Q: What does DFT (PBE) give for the (101) surface plane of LaRh2As2 [No. 129]?
A: The surface energy is 0.95 J/m2.

Q: What does r²SCAN+rVV10 give for the (100) surface plane of Sr3La5In8 [No. 221]?
A: The surface energy is 1.03 J/m2.

Task: estimate the r2SCAN meta-GGA result for the (111) surface of Fe2TiSi [Fm-3m] (no spin) (remark: may be polar).
Answer: surface energy 3.51 J/m2

Task: estimate the r2SCAN meta-GGA result for the (101) surface plane of Na2Pd2Ag [No. 71].
Answer: surface energy 0.62 J/m2

Task: estimate the DFT (PBE) result for the (111) surface plane of BaLaIr4 [No. 216] (different surface termination).
Answer: surface energy 1.17 J/m2

Task: estimate the DFT (PBE) result for the (100) surface plane of C15 ThRu2.
Answer: surface energy 1.68 J/m2

Task: estimate the r²SCAN+rVV10 result for the (10-14) surface plane of LaLuSb2 [No. 166].
Answer: surface energy 0.72 J/m2

Q: What does DFT (PBE) give for the (310) surface plane of Zr2Ir [No. 140]?
A: The surface energy is 1.80 J/m2.

Task: estimate the r²SCAN+rVV10 result for the (210) surface plane of half-Heusler LaPdBi.
Answer: surface energy 1.15 J/m2

Q: What does r²SCAN+rVV10 give for the (10-1) surface plane of Ac2C2Te [No. 12]?
A: The surface energy is 0.78 J/m2.

Q: What does r2SCAN meta-GGA give for the (0001) surface plane of TiRe4OsN2 [No. 164] (different surface termination)?
A: The surface energy is 2.95 J/m2.

Task: estimate the DFT (PBE) result for the (111) surface plane of LaScAg2 [No. 225].
Answer: surface energy 0.92 J/m2

Q: What does DFT (PBE) give for the (001) surface of ThCr2Si2-type BaRh2As2 [I4/mmm]?
A: The surface energy is 0.52 J/m2.

Q: What does r2SCAN meta-GGA give for the (10-17) surface of LaThN2 [R-3m]?
A: The surface energy is 1.14 J/m2.

Task: estimate the r²SCAN+rVV10 result for the (0001) surface plane of GaZrS2 [No. 166] (different surface termination).
Answer: surface energy 0.38 J/m2

Task: estimate the r2SCAN meta-GGA result for the (001) surface plane of PrFeSi2 [No. 11].
Answer: surface energy 1.38 J/m2

Task: estimate the DFT (PBE) result for the (0001) surface of LiSrPt [P63/mmc].
Answer: surface energy 0.60 J/m2

Task: estimate the r²SCAN+rVV10 result for the (311) surface of LiAcTe2 [Fm-3m] (remark: perhaps lowered by a distortion).
Answer: surface energy 0.36 J/m2

Task: estimate the r²SCAN+rVV10 result for the (112) surface plane of Ti2Rh [No. 139].
Answer: surface energy 2.73 J/m2

Task: estimate the r2SCAN meta-GGA result for the (111) surface plane of NiGaSi [No. 216] (spin-unpolarized).
Answer: surface energy 1.38 J/m2

Q: What does r²SCAN+rVV10 give for the (221) surface plane of LiCa [No. 221]?
A: The surface energy is 0.61 J/m2.

Q: What does r2SCAN meta-GGA give for the (201) surface plane of BaLa2PdO5 [No. 127]?
A: The surface energy is 1.26 J/m2.

Task: estimate the DFT (PBE) result for the (221) surface of La3Mg [Pm-3m].
Answer: surface energy 0.81 J/m2

Task: estimate the r2SCAN meta-GGA result for the (105) surface of Nd2O2Se [I4/mmm].
Answer: surface energy 0.89 J/m2